We ran MACE-MPA-0 (machine-learned potential) on rhombohedral In3AlSb2As2 in No. 160 and found that its lowest zone-center optical phonon frequency (negative if imaginary) is 29.94 cm-1. When rhombohedral CsNS3 in No. 160 (in the FrNS3 lattice) is calculated with r2SCAN meta-GGA, the lowest zone-center optical phonon frequency (negative if imaginary) is 60.63 cm-1. When unstrained AlP (zinc-blende, F-43m) is measured, the electronic permittivity is 7.5. When unstrained AlP (zincblende, F-43m) is measured, the refractive index is 3 (at 500 nm). We ran r2SCAN meta-GGA on zinc-blende AlP in F-43m (+1.5% shear strain between [110] and [001]) and found that its lowest zone-center optical phonon frequency (negative if imaginary) is 437.2 cm-1, its average high-frequency dielectric constant is 7.327 and its long-wavelength refractive index n_∞ averaged over polarisation directions is 2.707. When hexagonal LaAuZn in No. 187 is calculated with PET-OMat-S (machine-learned potential), the lowest zone-center optical phonon frequency (negative if imaginary) is 81.83 cm-1. When orthorhombic Sc9Hf2Zr in No. 71 (-2.25% axial strain in the [010] direction) is calculated with r2SCAN meta-GGA, the lowest zone-center optical phonon frequency (negative if imaginary) is 73.05 cm-1. When Ba3In2As3P in C2 is calculated with HSE06 hybrid DFT, the lowest zone-center optical phonon frequency (negative if imaginary) is 39.95 cm-1. We ran DFT (PBEsol) on SnSb in R3m (on the lattice of BiSb) and found that its lowest zone-center optical phonon frequency (negative if imaginary) is 52.31 cm-1. When rhombohedral Bi2S3 in No. 166 is calculated with r2SCAN+D3(BJ), the lowest zone-center optical phonon frequency (negative if imaginary) is 41.21 cm-1.